First-principles data

When TaSCl2 [C2/m, No. 12] is calculated with rev-vdW-DF2, the cell volume per atom is 22.7 Å³ per atom.